DFT results

Q: What does r2SCAN+U+rVV10 shifted to the HSE06 gap give for K2CoBr4 (P21/m)?
A: The refractive index n (λ → ∞) is 1.71, the electronic contribution to the dielectric constant is 2.92, the index of refraction at 589 nm is 1.74, the double refraction at long wavelengths is 0.008, the 589 nm birefringence is 0.007 and the reciprocal dispersive power is 31.

Task: estimate the r2SCAN shifted to the HSE06 gap result for KRhSeS (R3m, #160).
Answer: refractive index n (λ → ∞) 2.90, electronic contribution to the dielectric constant 8.41, index of refraction at 589 nm 3.46, double refraction at long wavelengths 0.560, 589 nm birefringence 0.804 and direct absorption onset at α = 1 μm⁻¹ 2.22 eV

Task: estimate the r2SCAN+rVV10 shifted to the HSE06 gap result for RbEuBi (P4/nmm, #129).
Answer: refractive index n (λ → ∞) 2.61, electronic contribution to the dielectric constant 6.80, index of refraction at 589 nm 2.66, double refraction at long wavelengths 0.166, 589 nm birefringence 0.035 and direct absorption onset at α = 1 μm⁻¹ 1.30 eV

Task: estimate the r2SCAN shifted to the HSE06 gap result for Rb2GeF4 (Cmcm, #63).
Answer: refractive index n (λ → ∞) 1.54, electronic contribution to the dielectric constant 2.37, index of refraction at 589 nm 1.57, double refraction at long wavelengths 0.109, 589 nm birefringence 0.160 and reciprocal dispersive power 19

Q: What does r2SCAN shifted to the HSE06 gap give for KAlSi3O8 (P-1)?
A: The refractive index n (λ → ∞) is 1.51, the electronic contribution to the dielectric constant is 2.27, the index of refraction at 589 nm is 1.52, the double refraction at long wavelengths is 0.006, the 589 nm birefringence is 0.006 and the reciprocal dispersive power is 84.
In the lab, it shows a refractive index of 1.526 (microcline, single crystal, at 589 nm, mean of principal indices) and a size of the birefringence of 0.007 (microcline, at 589 nm).

Q: What does r2SCAN+rVV10 shifted to the HSE06 gap give for C14H15N5S2 (P-1)?
A: The refractive index n (λ → ∞) is 1.88, the electronic contribution to the dielectric constant is 3.53, the index of refraction at 589 nm is 1.97, the double refraction at long wavelengths is 0.318, the 589 nm birefringence is 0.448 and the reciprocal dispersive power is 9.0.

Task: estimate the r2SCAN shifted to the HSE06 gap result for Rb2TlPaF8 (I-4m2, #119).
Answer: refractive index n (λ → ∞) 1.58, electronic contribution to the dielectric constant 2.51, index of refraction at 589 nm 1.60, double refraction at long wavelengths 0.010, 589 nm birefringence 0.011 and reciprocal dispersive power 39

Task: estimate the r2SCAN shifted to the HSE06 gap result for Tl3PbCu2F9 (C2/m, #12).
Answer: refractive index n (λ → ∞) 1.78, electronic contribution to the dielectric constant 3.18, index of refraction at 589 nm 1.82, double refraction at long wavelengths 0.040, 589 nm birefringence 0.047 and reciprocal dispersive power 31

Task: estimate the r2SCAN+rVV10 shifted to the HSE06 gap result for Ca2TeAt2 (P-3m1, #164).
Answer: refractive index n (λ → ∞) 2.22, electronic contribution to the dielectric constant 4.92, index of refraction at 589 nm 2.34, double refraction at long wavelengths 0.010, 589 nm birefringence 0.017 and reciprocal dispersive power 13

Q: What does r2SCAN shifted to the HSE06 gap give for Ho2(CO3)3 (I213, #199) (remark: 4f levels left out)?
A: The refractive index n (λ → ∞) is 1.63, the electronic contribution to the dielectric constant is 2.66, the index of refraction at 589 nm is 1.64, the reciprocal dispersive power is 61, the direct absorption onset at α = 1 μm⁻¹ is 7.90 eV and the computed absorption onset energy minus bandgap is 0.09 eV.

Task: estimate the r2SCAN shifted to the HSE06 gap result for A-type Eu2O3 (P-3m1).
Answer: refractive index n (λ → ∞) 2.15, electronic contribution to the dielectric constant 4.64, index of refraction at 589 nm 2.26, double refraction at long wavelengths 0.022, 589 nm birefringence 0.006 and reciprocal dispersive power 11
Experimentally, Eu2O3 (C2/m) has a refractive index of 2.07 (at 589 nm, 7-coordinate polymorph). Experimentally, Eu2O3 (Ia-3) has an electronic permittivity of 4.45 (square of refractive index).

Q: What does r2SCAN+U shifted to the HSE06 gap give for Co6OF11 (Amm2, #38)?
A: The refractive index n (λ → ∞) is 1.69, the electronic contribution to the dielectric constant is 2.87, the index of refraction at 589 nm is 1.79, the double refraction at long wavelengths is 0.263, the 589 nm birefringence is 0.410 and the direct absorption onset at α = 1 μm⁻¹ is 2.41 eV.